DFT results

We ran r²SCAN+rVV10 on polar orthorhombic (Pca21) HfO2 with Al on 6.25% of the cation sites and Nb on 6.25% of the cation sites (clamped to the polar phase's (001) plane at +2% biaxial strain, in its own lowest orientation, one quasi-random Hf28Al2Nb2O64 cell) and found that its average AIM (Bader) charge of Al is 2.60 e, its average AIM (Bader) charge of Hf is 2.73 e, its average AIM (Bader) charge of Nb is 2.88 e and its average AIM (Bader) charge of O is -1.37 e.
When AlN in the flat-layer P6_3/mmc-type hexagonal structure (planarity imposed), with Zn on 16.7% and Hf on 16.7% of cation sites (Al$_{32}$Zn$_8$Hf$_8$N$_{48}$ SQS supercell, one configuration, coherent with wurtzite (0001) at +2% biaxial strain) is calculated with r²SCAN+rVV10, the average AIM (Bader) charge of Al is 2.52 e, the average AIM (Bader) charge of Zn is 1.12 e, the average AIM (Bader) charge of Hf is 2.33 e and the average AIM (Bader) charge of N is -2.25 e.
When cubic zinc-blende Al$_{0.67}$Sc$_{0.33}$N with 4.17% of the cations substituted by Mg and 4.17% by Ti (fully relaxed, single Al$_{28}$Sc$_{16}$Ti$_2$Mg$_2$N$_{48}$ SQS) is calculated with r²SCAN+rVV10, the average AIM (Bader) charge of Al is 2.48 e, the average AIM (Bader) charge of Sc is 1.86 e, the average AIM (Bader) charge of Mg is 1.69 e, the average AIM (Bader) charge of Ti is 2.02 e and the average AIM (Bader) charge of N is -2.22 e.
When AlN in the flat-layer P6_3/mmc-type hexagonal structure (planarity imposed), with B on 8.33% and La on 8.33% of cation sites (fully relaxed, single Al$_{40}$B$_4$La$_4$N$_{48}$ SQS) is calculated with r²SCAN+rVV10, the average AIM (Bader) charge of Al is 2.51 e, the average AIM (Bader) charge of B is 2.24 e, the average AIM (Bader) charge of La is 1.78 e and the average AIM (Bader) charge of N is -2.42 e.
We ran r²SCAN+rVV10 on P21/c monoclinic ZrO$_2$ with cation-site Al (6.25%) and anion-site H (3.12%) (fully relaxed, single Zr$_{30}$Al$_2$O$_{62}$H$_2$ SQS) and found that its average AIM (Bader) charge of Al is 2.59 e, its average AIM (Bader) charge of Zr is 2.67 e, its average AIM (Bader) charge of O is -1.36 e and its average AIM (Bader) charge of H is -0.59 e.
When AlN in the flat-layer P6_3/mmc-type hexagonal structure (planarity imposed), with Li on 2.08% and Si on 4.17% of cation sites (fully relaxed, single Al$_{45}$Si$_2$LiN$_{48}$ SQS) is calculated with r²SCAN+rVV10, the average AIM (Bader) charge of Al is 2.53 e, the average AIM (Bader) charge of Si is 3.17 e, the average AIM (Bader) charge of Li is 0.87 e and the average AIM (Bader) charge of N is -2.52 e.
We ran r²SCAN+rVV10 on cubic zinc-blende AlN with 25% of the cations substituted by Ca and 25% by Sn (fully relaxed, single Al$_{24}$Ca$_{12}$Sn$_{12}$N$_{48}$ SQS) and found that its average AIM (Bader) charge of Al is 2.48 e, its average AIM (Bader) charge of Sn is 1.94 e, its average AIM (Bader) charge of Ca is 1.43 e and its average AIM (Bader) charge of N is -2.08 e.
When AlN in the flat-layer P6_3/mmc-type hexagonal structure (planarity imposed), with Ca on 16.7% and Ti on 16.7% of cation sites (Al$_{32}$Ca$_8$Ti$_8$N$_{48}$ SQS supercell, one configuration, coherent with wurtzite (0001) at -2% biaxial strain) is calculated with r²SCAN+rVV10, the average AIM (Bader) charge of Al is 2.51 e, the average AIM (Bader) charge of Ca is 1.36 e, the average AIM (Bader) charge of Ti is 2.02 e and the average AIM (Bader) charge of N is -2.23 e.
When NaCl-type AlN with 8.33% Li and 16.7% Ti substitution on the cation sublattice (fully relaxed, single Al$_{36}$Ti$_8$Li$_4$N$_{48}$ SQS) is calculated with r²SCAN+rVV10, the average AIM (Bader) charge of Al is 2.54 e, the average AIM (Bader) charge of Li is 0.88 e, the average AIM (Bader) charge of Ti is 2.09 e and the average AIM (Bader) charge of N is -2.33 e.
When NaCl-type AlN with 8.33% In and 8.33% Lu substitution on the cation sublattice (fully relaxed, single Al$_{40}$In$_4$Lu$_4$N$_{48}$ SQS) is calculated with r²SCAN+rVV10, the average AIM (Bader) charge of Al is 2.53 e, the average AIM (Bader) charge of Lu is 1.95 e, the average AIM (Bader) charge of In is 1.71 e and the average AIM (Bader) charge of N is -2.41 e.
We ran r²SCAN+rVV10 on zinc blende AlN with B on 8.33% of the cation sites and Gd on 8.33% of the cation sites (stress-free, one quasi-random Al40B4Gd4N48 cell) and found that its average AIM (Bader) charge of Al is 2.48 e, its average AIM (Bader) charge of Gd is 1.83 e, its average AIM (Bader) charge of B is 2.14 e and its average AIM (Bader) charge of N is -2.40 e.
When AlN in the flat-layer P6_3/mmc-type hexagonal structure (planarity imposed), with Mg on 25% and W on 8.33% of cation sites (fully relaxed, single Al$_{32}$Mg$_{12}$W$_4$N$_{48}$ SQS) is calculated with r²SCAN+rVV10, the average AIM (Bader) charge of Al is 2.52 e, the average AIM (Bader) charge of W is 2.51 e, the average AIM (Bader) charge of Mg is 1.71 e and the average AIM (Bader) charge of N is -2.31 e.
We ran r²SCAN+rVV10 on layered hexagonal (held flat) AlN with Zn on 16.7% of the cation sites and Zr on 16.7% of the cation sites (clamped to the wurtzite phase's (0001) plane at -2% biaxial strain, one quasi-random Al32Zn8Zr8N48 cell) and found that its average AIM (Bader) charge of Al is 2.51 e, its average AIM (Bader) charge of Zn is 1.08 e, its average AIM (Bader) charge of Zr is 2.29 e and its average AIM (Bader) charge of N is -2.24 e.
We ran r²SCAN+rVV10 on wurtzite Al0.75Sc0.25N with As on 4.17% of the anion sites (stress-free, one quasi-random Al36Sc12N46As2 cell) and found that its average AIM (Bader) charge of Al is 2.48 e and its average AIM (Bader) charge of N is -2.35 e.
When FE-phase ZrO$_2$ (Pca21) with [Al] = 12.5% of cation sites, compensating [V_O] = 3.12% of O sites and the dopants filling consecutive cation c-planes one by one (Zr$_{28}$Al$_4$O$_{62}$ supercell, cell shape and volume relaxed to zero stress) is calculated with r²SCAN+rVV10 (remark: the polar phase is strongly distorted), the average AIM (Bader) charge of Al is 2.58 e, the average AIM (Bader) charge of Zr is 2.69 e and the average AIM (Bader) charge of O is -1.38 e.
We ran r²SCAN+rVV10 on AlN in the flat-layer P6_3/mmc-type hexagonal structure (planarity imposed), with Mg on 8.33% and Si on 8.33% of cation sites (Al$_{40}$Mg$_4$Si$_4$N$_{48}$ SQS supercell, one configuration, coherent with wurtzite (0001) at +3% biaxial strain) and found that its average AIM (Bader) charge of Al is 2.53 e, its average AIM (Bader) charge of Mg is 1.70 e, its average AIM (Bader) charge of Si is 3.17 e and its average AIM (Bader) charge of N is -2.51 e.
When monoclinic (P21/c) ZrO2 with Al on 3.12% of the cation sites and H on 1.56% of the anion sites (stress-free, one quasi-random Zr31AlO63H cell) is calculated with r²SCAN+rVV10, the average AIM (Bader) charge of Al is 2.58 e, the average AIM (Bader) charge of Zr is 2.68 e, the average AIM (Bader) charge of O is -1.35 e and the average AIM (Bader) charge of H is -0.62 e.
We ran r²SCAN+rVV10 on halite-structured Al$_{0.75}$Sc$_{0.25}$N with a cation-site Be occupancy of 8.33% and an anion-site O occupancy of 8.33% (fully relaxed, single Al$_{32}$Sc$_{12}$Be$_4$N$_{44}$O$_4$ SQS) and found that its average AIM (Bader) charge of Al is 2.53 e, its average AIM (Bader) charge of Sc is 1.91 e, its average AIM (Bader) charge of Be is 1.73 e, its average AIM (Bader) charge of N is -2.37 e and its average AIM (Bader) charge of O is -1.62 e.
We ran r²SCAN+rVV10 on Sr and Hf co-doped wurtzite AlN (12.5% and 12.5% of cation sites, respectively) (fully relaxed, single Al$_{36}$Sr$_6$Hf$_6$N$_{48}$ SQS) and found that its average AIM (Bader) charge of Al is 2.48 e, its average AIM (Bader) charge of Hf is 2.31 e, its average AIM (Bader) charge of Sr is 1.41 e and its average AIM (Bader) charge of N is -2.33 e.